Computed values

r²SCAN predicts that ZnBiRbF$_6$ [P$\bar{3}$1c, trigonal] has an electron effective mass of 1.20 m₀.
r²SCAN gives Nb$_5$InCa$_{10}$O$_{24}$ [P1, triclinic] an electron effective mass of 2.20 m₀.
r²SCAN+rVV10 gives CuTlRbCl$_4$ [P2$_1$/m, monoclinic] an electron effective mass of 7.60 m₀.
r²SCAN predicts that TiAc$_2$P$_2$N$_6$ [R$\bar{3}$m, rhombohedral] has an electron effective mass of 1.30 m₀.
r²SCAN+U+rVV10 gives VK$_6$Br$_8$ [Fm$\bar{3}$m, cubic] an electron effective mass of 1.70 m₀.
r²SCAN predicts that La2BiAsO6 [Cmc21] has an electron effective mass of 1.10 m₀.
r²SCAN gives KFe2Se3 [Cmcm] an electron effective mass of 4.80 m₀.
r²SCAN+rVV10 gives CdHg$_2$MgS$_4$ [I$\bar{4}$2m, tetragonal] an electron effective mass of 0.15 m₀.
r²SCAN predicts that Ba7BrClF12 [P-6] has an electron effective mass of 0.65 m₀.
r²SCAN+U+rVV10 gives NiRbAsCl$_6$ [P312, trigonal] an electron effective mass of 23.00 m₀.
r²SCAN predicts that PbGeP$_2$O$_8$ [C2/m, monoclinic] has an electron effective mass of 0.61 m₀.
r²SCAN predicts that Mg$_2$CsP$_3$O$_{10}$ [Pbcn, orthorhombic] has an electron effective mass of 0.51 m₀.
r²SCAN+rVV10 predicts that NpUSr$_2$S$_6$ [P2$_1$/c, monoclinic] has an electron effective mass of 2.60 m₀.
r²SCAN+rVV10 predicts that Cu(C$_3$H$_4$O$_3$N)$_2$·2H$_2$O [P$\bar{1}$, triclinic] has an electron effective mass of 25.00 m₀.
HSE06 predicts that SrIr2O6 [P-31m] has an electron effective mass of 5.40 m₀.
r²SCAN predicts that NpNaO$_4$ [Cmmm, orthorhombic] has an electron effective mass of 7.40 m₀.
r²SCAN+U+rVV10 gives MnF4 [Cmce] an electron effective mass of 2.50 m₀.
r²SCAN+U+rVV10 gives MgV2I6 [C2/m] an electron effective mass of 2.00 m₀.
r²SCAN predicts that BaLiB$_3$S$_6$ [Cc, monoclinic] has an electron effective mass of 2.40 m₀.
r²SCAN gives GaAg$_2$NaF$_6$ [P2$_1$/c, monoclinic] an electron effective mass of 0.50 m₀.
r²SCAN+rVV10 gives CuYBaTeSe$_2$ [Cmcm, orthorhombic] an electron effective mass of 0.61 m₀.
r²SCAN+rVV10 gives ZrP$_2$S$_7$ [Fddd, orthorhombic] an electron effective mass of 2.70 m₀.
r²SCAN+rVV10 gives BiSrRbBr$_6$ [P$\bar{3}$1c, trigonal] an electron effective mass of 8.20 m₀.
r²SCAN gives Mn$_2$CaAs$_2$ [I4/mmm, tetragonal] an electron effective mass of 0.78 m₀.
r²SCAN+rVV10 predicts that C$_7$H$_7$ClCuNO [P2$_1$/c, monoclinic] has an electron effective mass of 13.00 m₀.
r²SCAN+rVV10 gives Ba2SiSe2S2 [P21/m] an electron effective mass of 1.00 m₀.
r²SCAN+U predicts that Mn2O(PO4) [Pnnm] has an electron effective mass of 4.60 m₀.
r²SCAN+U predicts that ZrCrSr$_2$O$_6$ [I4/m, tetragonal] has an electron effective mass of 0.76 m₀.
r²SCAN+rVV10 predicts that C20H12B2Br2 [P21/c] has an electron effective mass of 12.00 m₀.
r²SCAN+U gives orthorhombic CrHoO$_3$ an electron effective mass of 1.40 m₀.
r²SCAN gives Na2UTiN4 [P2/m] an electron effective mass of 1.50 m₀.
r²SCAN+rVV10 gives ZnGaAlTe2Se2 [P1] an electron effective mass of 0.49 m₀.